Calculated properties

Within r2SCAN-D4//rev-vdW-DF2, solid Mg(C13H25N2)2 (C13H25N2 has SMILES CC(=CC(C)=NC(C)(C)C)[N-]C(C)(C)C) (molecular crystal, space group P21/c, Z = 4 in the primitive cell) (remark: the same calculation in rev-vdW-DF2 missed its lab check on differences between like compounds) is found to have an electronic energy change on sublimation (no vibrational terms) of 131.4 kJ/mol, a Δ_subH at 298 K (approximated by static Δ_subE − 2RT) of 126.5 kJ/mol and a D4 vdW part of the vibrationless sublimation energy of 93.7 kJ/mol.
Within PBE0-D4//rev-vdW-DF2, solid Rh(acac)(C2H4)2 (molecular crystal, space group Pnma, Z = 4) (remark: the same calculation in rev-vdW-DF2 missed its lab check on differences between like compounds) is found to have an electronic energy change on sublimation (no vibrational terms) of 97.1 kJ/mol, a heat of sublimation at 298 K of 92.1 kJ/mol and a D4 vdW part of the vibrationless sublimation energy of 102.0 kJ/mol.
solid Ni(C12H28NP2Se)2 (C12H28NP2Se has SMILES CC(C)P(N=P([Se-])(C(C)C)C(C)C)C(C)C) (molecular crystal, space group P21/c, Z = 2 in the primitive cell) was studied in rev-vdW-DF2 (remark: this method missed its lab check on differences between like compounds; this functional's sublimation energies depend on the pseudopotentials), where its electronic energy change on sublimation (no vibrational terms) equals 200.8 kJ/mol, its heat of sublimation at 298 K equals 198.2 kJ/mol, its static sublimation energy without molecular relaxation equals 207.2 kJ/mol and its energy change on relaxing an isolated molecule from its crystal geometry equals -6.3 kJ/mol.
Within r2SCAN-D4//rev-vdW-DF2, solid Ru(C5Me5)(C6H9O) (C6H9O has SMILES C=C(C)C=C(C)[O-]) (molecular crystal, P212121, Z = 4 (primitive cell)) (remark: the same calculation in rev-vdW-DF2 missed its lab check on differences between like compounds) is found to have an electronic energy change on sublimation (no vibrational terms) of 103.4 kJ/mol, a Δ_subH at 298 K (approximated by static Δ_subE − 2RT) of 98.4 kJ/mol and a D4 vdW part of the vibrationless sublimation energy of 64.9 kJ/mol.
the sublimation Zn2(C6H19N4Si)2(Et)2(s) → Zn2(C6H19N4Si)2(Et)2(g) (C6H19N4Si has SMILES CN(C)[Si]([NH-])(N(C)C)N(C)C) (molecular crystal, space group P21/c, Z = 2 in the primitive cell) was studied in PBE0-D4//rev-vdW-DF2 (remark: the same calculation in rev-vdW-DF2 missed its lab check on differences between like compounds), where its electronic energy change on sublimation (no vibrational terms) equals 136.5 kJ/mol, its Δ_subH at 298 K (approximated by static Δ_subE − 2RT) equals 131.6 kJ/mol and its D4 vdW part of the vibrationless sublimation energy equals 152.7 kJ/mol.
Within PBE0-D4//rev-vdW-DF2, solid Pt(acac)2 (molecular crystal, space group P-1, 1 formula unit per primitive cell) (remark: the same calculation in rev-vdW-DF2 missed its lab check on differences between like compounds) is found to have an electronic energy change on sublimation (no vibrational terms) of 121.9 kJ/mol, a heat of sublimation at 298 K of 116.8 kJ/mol and a D4 vdW part of the vibrationless sublimation energy of 125.2 kJ/mol.
solid Mo(C5H12N2S)2(CO)4 (C5H12N2S has SMILES CN(C)C(=S)N(C)C) (molecular crystal, space group P-1, 2 formula units per primitive cell) was studied in PBE0-D4//rev-vdW-DF2 (remark: the same calculation in rev-vdW-DF2 missed its lab check on differences between like compounds), where its electronic energy change on sublimation (no vibrational terms) equals 158.2 kJ/mol, its Δ_subH at 298 K (approximated by static Δ_subE − 2RT) equals 153.3 kJ/mol and its D4 vdW part of the vibrationless sublimation energy equals 136.8 kJ/mol.
solid Zr(C14H18Si2)(NEt2)2 (C14H18Si2 has SMILES C[Si]1(C)c2ccc[c-]2[Si](C)(C)c2ccc[c-]21) (molecular crystal, space group P21/c, Z = 4 in the primitive cell) was studied in r2SCAN+rVV10//rev-vdW-DF2 (remark: the same calculation in rev-vdW-DF2 missed its lab check on differences between like compounds), where its electronic energy change on sublimation (no vibrational terms) equals 149.3 kJ/mol and its Δ_subH at 298 K (approximated by static Δ_subE − 2RT) equals 144.3 kJ/mol.
solid C9H27PSi3 (SMILES C[Si](C)(C)P([Si](C)(C)C)[Si](C)(C)C) (molecular crystal, space group P21/c, Z = 4 in the primitive cell) was studied in r2SCAN+rVV10//rev-vdW-DF2 (remark: the same calculation in rev-vdW-DF2 missed its lab check on differences between like compounds), where its electronic energy change on sublimation (no vibrational terms) equals 91.1 kJ/mol and its heat of sublimation at 298 K equals 87.5 kJ/mol.
solid Sn(C8H15N2)2 (C8H15N2 has SMILES CC(C)(C)N=C1CCC[N-]1) (molecular crystal, space group P21/c, 4 formula units per primitive cell) was studied in PBE0-D4//rev-vdW-DF2 (remark: the same calculation in rev-vdW-DF2 missed its lab check on differences between like compounds), where its electronic energy change on sublimation (no vibrational terms) equals 109.9 kJ/mol, its Δ_subH at 298 K (approximated by static Δ_subE − 2RT) equals 104.9 kJ/mol and its D4 vdW part of the vibrationless sublimation energy equals 130.8 kJ/mol.
solid Ga(dmap)2(Me) (molecular crystal, space group P-1, Z = 2 in the primitive cell) was studied in rev-vdW-DF2 (remark: this method missed its lab check on differences between like compounds; this functional's sublimation energies depend on the pseudopotentials), where its electronic energy change on sublimation (no vibrational terms) equals 108.3 kJ/mol, its heat of sublimation at 298 K equals 103.4 kJ/mol, its static sublimation energy without molecular relaxation equals 110.0 kJ/mol and its energy change on relaxing an isolated molecule from its crystal geometry equals -1.7 kJ/mol.
Within rev-vdW-DF2, the sublimation 1/2 Zn2(C8H18NO)2(Et)2(s) → ZnC10H23NO(g) (C8H18NO has SMILES CC(CN(C)C)C(C)(C)[O-]) (molecular crystal, space group P21/c, Z = 2 in the primitive cell) (remark: this method missed its lab check on differences between like compounds; this functional's sublimation energies depend on the pseudopotentials) is found to have an electronic energy change on sublimation (no vibrational terms) of 148.8 kJ/mol and a heat of sublimation at 298 K of 144.9 kJ/mol.
Within r2SCAN-D4//rev-vdW-DF2, solid Fe(C7H16N3)2(tmeda) (C7H16N3 has SMILES CC(C)[N-]N=NC(C)(C)C) (molecular crystal, space group C2/c, Z = 2 in the primitive cell) (remark: the same calculation in rev-vdW-DF2 missed its lab check on differences between like compounds) is found to have an electronic energy change on sublimation (no vibrational terms) of 129.3 kJ/mol, a Δ_subH at 298 K (approximated by static Δ_subE − 2RT) of 124.3 kJ/mol and a D4 vdW part of the vibrationless sublimation energy of 88.9 kJ/mol.
solid-state Fe(CO)5 (molecular crystal, space group C2/c, Z = 2 in the primitive cell) was studied in PBE0-D4//rev-vdW-DF2 (remark: the same calculation in rev-vdW-DF2 missed its lab check on differences between like compounds), where its electronic energy change on sublimation (no vibrational terms) equals 59.9 kJ/mol, its heat of sublimation at 298 K equals 55.1 kJ/mol and its D4 vdW part of the vibrationless sublimation energy equals 65.5 kJ/mol.
the sublimation Ti2(OiPr)6Cl2(s) → Ti2(OiPr)6Cl2(g) (molecular crystal, space group P43212, 4 formula units per primitive cell) was studied in r2SCAN-D4//rev-vdW-DF2 (remark: the same calculation in rev-vdW-DF2 missed its lab check on differences between like compounds), where its electronic energy change on sublimation (no vibrational terms) equals 119.0 kJ/mol, its heat of sublimation at 298 K equals 115.9 kJ/mol and its D4 vdW part of the vibrationless sublimation energy equals 78.7 kJ/mol.
the sublimation 1/2 Al2(C6H11O)2Cl4(s) → AlC6Cl2H11O(g) (C6H11O has SMILES [O-]C1CCCCC1) (P-1 molecular crystal with 1 formula unit in the primitive unit cell) was studied in r2SCAN-D4//rev-vdW-DF2 (remark: the same calculation in rev-vdW-DF2 missed its lab check on differences between like compounds), where its electronic energy change on sublimation (no vibrational terms) equals 225.3 kJ/mol and its heat of sublimation at 298 K equals 219.8 kJ/mol.